Computed values

| Crystal | Space group | System | Theory | Remark | Result |
|---|---|---|---|---|---|
| RuCu2Al3 | P4/mmm, tetragonal | - | r²SCAN | doubtful | density of states within about 0.4 eV of the Fermi level 0.209 states/eV per atom |
| TlGaF6 | R-3, rhombohedral | Hg atom occupying a Tl lattice site, 1-in-4 replacement | r2SCANh | - | computed widest gap near the Fermi level 3.188 eV; computed gap between filled and empty levels 0.000 eV; net spin moment of the cell 1 μB; largest spin moment on one atom 0.319 μB |
| Mg3Y3IrPt2 | P31m | neutral Pt-on-Mg antisite, 27-atom cell | HSE | - | density of states within about 0.4 eV of the Fermi level 0.513 states/eV per atom |
| Ti4ZnInO2 | P-6m2, hexagonal | - | HSE | - | density of states within about 0.4 eV of the Fermi level 0.494 states/eV per atom |
| Zn5S2SeTe2 | Cm, monoclinic | neutral S vacancy (site 1 of 2), pure-element reservoirs, 30-atom supercell | SOGGA | doubtful: it includes the strain energy of another functional's geometry | formation energy 3.65 eV |
| ZrHf2S6 | P-31m, trigonal | - | r²SCAN | - | electron effective mass 0.64 electron masses |
| Hf4S3Se5 | P3m1, trigonal | P atom occupying a Se lattice site (site 4 of 5), 1-in-20 replacement | r2SCAN+D3(BJ) | - | substitution energy 2.19 eV |
| CdGa2SnO6 | C2/c, monoclinic | - | r2SCAN-L | - | electron effective mass 0.27 electron masses |